First-principles data

Q: What does ωB97M-V//ωB97X-D3(BJ) give for I⁻ production by DEA to gas-phase AlHI with AlH as the neutral fragment (remark: not checked against measurements)?
A: The 0 K thermochemical limit for the reaction is -0.93 eV.

Task: estimate the DFT-r2SCAN result for an O atom (bonded to 4 In; 3.61 Å from the defect) at an O vacancy holding two H (charge +2; as one H on metal and a hydroxyl; the missing O was bonded to 2 In and 2 Zn; nearest metals In at 2.0 Å, Zn at 2.2 Å, In at 2.4 Å, Zn at 2.7 Å and Zn at 3.1 Å) in amorphous 3:1:1 indium-gallium-zinc oxide (remark: not checked against measurements; a learned potential made the glass; without the cell's charged background, about 0.2 eV higher per unit of positive charge; with the core hole its sign may differ).
Answer: O 1s XPS binding energy shift (initial-state approximation) referenced to the mean of all O sites in the defect-free film 0.42 eV and O 1s binding energy shift without final-state effects, relative to the same atom in the absence of the defect 0.15 eV